First-principles data

Al4InPSb4 (I-4, No. 82), at 1 GPa; HSEsol; calculated E_g^dir 2.009 eV; hole effective mass m_h* harmonically averaged over directions 0.238 mₑ
AlSbSe (P2_1/m, No. 11), on the lattice of AlAsSe; r²SCAN+D3(BJ); G_Hill 12.41 GPa; VRH-averaged elastic modulus E 33.16 GPa; Poisson's ratio (Hill) 0.336
Pb4Ge3Sn (Amm2, No. 38), at 1 GPa; DFT-PBEsol; density of states within about 0.2 eV of the Fermi energy 0.220 states/eV per atom
copper tin carbide Cu2SnC2 (Imm2, No. 44); rev-vdW-DF2; calculated band gap 0.00 eV
Nb3ZrSi2Sn2 (P-6m2, No. 187); PET-OMat-S (machine-learned potential); V/N 20.1 A^3/atom
C6Cl2As2S4 (P2_1/c, No. 14); rVV10; V/N 20.5 A^3/atom
Ni3PdTi2HfP4 (Pm, No. 6), +2% biaxial strain in the (001) plane; AM05; density of states within about 0.4 eV of the Fermi energy 0.406 states/eV per atom
intermetallic Mn2Au4Ag3 (C2/m, No. 12); DFT (LDA) (remark: doubtful: it includes the strain energy of another functional's geometry); E_f 0.14 eV atom⁻¹